Calculated properties

formula & symmetry & system & theory & remark & result & experiment \\
\hline
VMgGe & P4/nmm & at 4 GPa & r²SCAN & without LO-TO splitting & top optical phonon 311 cm-1 & - \\
Ga4InP4Sb & R3m & - & r²SCAN & without LO-TO splitting & top optical phonon 377 cm-1 & - \\
Ag2MgSiS4 & I-42m & - & LDA & - & bulk modulus 75 GPa & - \\
ordered ZnS0.75Te0.25 & R3m & uniaxial strain ∥ [0001]: -3% & GGA-PBEsol & - & energy relative to the unstrained cell 6.568 meV/atom; uniaxial stress, positive in tension -3.254 GPa & - \\
Cu3Y2Si & R-3m & - & LDA & - & computed band gap 0.0 eV & - \\
L10 PtFe & P4/mmm & uniaxial strain ∥ [100]: +1% & GGA-PBEsol & without LO-TO splitting & top optical phonon 238 cm-1 & - \\
CoFe3Nb2 & R-3m & - & MACE-MPA-0 (machine-learned potential) & - & volume 13 Å³/atom & - \\
Al2O3 & C2/m & - & GGA-PBEsol & - & static permittivity 26 & Al2O3 (α, R-3c): static permittivity = 9.7 \\
TaBiCaBaO6 & R3 & - & HSE & doubtful & mean electron mass 1.03 m_e & - \\
AgAuSc & I4mm & uniaxial strain ∥ [110]: +2% & r²SCAN & - & lattice constant a 3.574 Å; lattice constant c 8.748 Å; density 10.40 g/cm³; mean distance to the nearest neighbour 2.861 Å; shortest distance from Au to its first shell of neighbours 2.856 Å; longest distance from Au to its first shell of neighbours 2.996 Å & - \\
Zn2PdBa & R-3m & +3.6% biaxial strain parallel to (0001) & HSE12s+SOC & - & density of states within about 0.2 eV of the Fermi level 0.489 states/eV per atom; mean Fermi velocity 6.047 10⁵ m/s; energy relative to the unstrained cell 23.13 meV/atom; mean in-plane stress, positive in tension 3.998 GPa & - \\
AlSc3Ru2 & P4/mmm & - & WC & - & density of states within about 0.2 eV of the Fermi level 0.506 states/eV per atom & - \\